Compound & Symmetry & System & Functional & Remark & Substitutional energy [eV] \\
\hline
MgZn$_{7}$S$_{7}$Se & P3m1, no. 156 & nitrogen atom occupying a sulfur lattice site (site 6 of 7), sublattice concentration 1/21 & PBEsol & - & 3.28 \\
intermetallic HfRhNiZn & I$\bar{4}$m2, no. 119 & molybdenum atom occupying a hafnium lattice site, sublattice concentration 1/8 & r²SCAN & - & 2.05 \\
hafnium nickel silicide Hf$_{3}$Ni$_{2}$Si$_{4}$ & C2/m, no. 12 & arsenic atom occupying a silicon lattice site (3-fold site), sublattice concentration 1/12 & vdW-DF3-opt2 & doubtful: it includes the strain energy of another functional's geometry & 0.85 \\
lithium thorium thallium sulfide Li$_{2}$ThTl$_{2}$S$_{4}$ & C2/m, no. 12 & antimony atom occupying a sulfur lattice site (next to 1 Li), sublattice concentration 1/16 & r²SCAN+rVV10 & doubtful: it includes the strain energy of another functional's geometry & 3.46 \\
intermetallic TaNb$_{2}$Rh$_{3}$ & P4/mmm, no. 123 & tungsten atom occupying a tantalum lattice site, sublattice concentration 1/4 & HSE06 & - & 0.83 \\
intermetallic Pd$_{2}$AgZn & Fm$\bar{3}$m, no. 225 & iron atom occupying a palladium lattice site, sublattice concentration 1/16 & PBEsol & - & 1.82 \\
Sr3Sc2Cu2O5Se2 & I4/mmm & Sb substituting for Se, 1 in 4 & r²SCAN & - & 1.94 \\
intermetallic ScZr$_{4}$ & C2/m, no. 12 & niobium atom occupying a zirconium lattice site, sublattice concentration 1/24 & PBEsol & - & 0.49 \\